compound  theory  remark  site-exchange rate per path with a top-layer atom, 25 °C [s⁻¹]  site-exchange rate per path with a top-layer atom, 100 °C [s⁻¹]  site-exchange rate per path with a top-layer atom, 250 °C [s⁻¹]  site-exchange rate per path with a top-layer atom, 400 °C [s⁻¹]
single Na atom adsorbed on Cu(110)  transition-state theory on RPBE with r2SCAN+rVV10's prefactor  the same calculation in r2SCAN+rVV10 missed its lab check on barriers; the prefactor is assumed, and may be tenfold off  300  27000  4.5e+06  7.7e+07